Simulation summary

Compound & Symmetry & Method & Remark & Result \\
\hline
Al₄₅V₇ & C2/m & optB88-vdW//rev-vdW-DF2 & - & heat of formation at 298 K from harmonic phonons -0.165 eV atom⁻¹ \\
L10 PtZn & - & r2SCAN+rVV10//rev-vdW-DF2 & not checked against measurements & heat of formation at 298 K from harmonic phonons -0.629 eV atom⁻¹ \\
O₁₃Ti₇ & P1̄ & r2SCAN+rVV10//rev-vdW-DF2 & not checked against measurements; has imaginary modes; open d shells are described poorly without a U & ΔfH at T = 298 K, harmonic, referenced to Ti(s) + O₂(g) at p(O₂) = 1 bar -3.348 eV atom⁻¹ \\
D022 Al₃Nb & - & rev-vdW-DF2 & - & heat of formation at 298 K from harmonic phonons -0.416 eV atom⁻¹ \\
B₃Rh₇ & P6₃mc & rev-vdW-DF2 & not checked against measurements & heat of formation at 298 K from harmonic phonons -0.246 eV atom⁻¹ \\
AlCu₄ & P2₁3 & rev-vdW-DF2 & - & heat of formation at 298 K from harmonic phonons -0.114 eV atom⁻¹ \\